r2SCAN shifted to the HSE06 gap gives monoclinic Rb2TiHF7 in #11 a refractive index in the long-wavelength limit of 1.46, an ε∞ of 2.14, an index of refraction at 589 nm of 1.47, a birefringence Δn at long wavelengths of 0.029, an optical birefringence at 589 nm of 0.031 and a constringence of 62.

DFT-HSE06 predicts that triclinic AgNi2F6 in #2 has a calculated E_gap of 1.92 eV.

DFT-r2SCAN gives orthorhombic YTaIr2Sb2 in #31 an yttrium 4d occupation number per atom of 2.2, a VBM-referenced center of mass of the occupied Y 4d partial DOS of -2.46 eV, a tantalum 5d occupation number per atom of 3.8, a VBM-referenced center of mass of the occupied Ta 5d partial DOS of -2.79 eV, an iridium 5d occupation number per atom of 8.1 and a VBM-referenced center of mass of the occupied Ir 5d partial DOS of -3.04 eV.

DFT-r2SCAN predicts that Ca2Ni3PtAs4 in P-4m2 has a worst-axis ρ0λ of 20.7 ×10⁻¹⁶ Ω m².

DFT-r2SCAN predicts that trigonal ordered Ba0.5Sr0.5CaIn in #164 has an E_form of -0.39 eV atom⁻¹.

DFT-r2SCAN predicts that C14 MgZn2 has a mean atoms-in-molecules (AIM) basin volume for Mg of 6.6 Å^3 and a mean atoms-in-molecules (AIM) basin volume for Zn of 20.7 Å^3.

DFT-r2SCAN predicts that cubic Ba2CaTeO6 in #225 has a band gap pressure coefficient of 75.4 meV/GPa, a calculated change in band gap per unit volumetric strain of -8.88 eV, a calculated slope of the minimum direct gap vs. ln(V/V0) of -8.88 eV and a B of 118 GPa.

DFT-r2SCAN gives trigonal CaSc3Al8 in #156 a worst-axis ρ0λ of 15.4 ×10⁻¹⁶ Ω m².

DFT-r2SCAN predicts that orthorhombic AgAu14Ge in #38 has a worst-axis ρ0λ of 14.2 ×10⁻¹⁶ Ω m².

DFT-r2SCAN predicts that orthorhombic Sr2Pt5Si4 in #69 has an electronic density of states at the Fermi level N(EF) of 0.44 per eV per atom.

DFT-r2SCAN predicts that SrNiPdGa in R3m has a gallium 4p occupation number per atom of 2.6 and an occupied Ga 4p band centre relative to EF of -2.76 eV.

DFT-HSE06 predicts that orthorhombic BaCaSnSb2 in #36 has a calculated direct band gap of 0.33 eV, a calculated Eg^SOC of 0.15 eV and a calculated smallest direct gap including spin–orbit coupling (SOC) of 0.15 eV.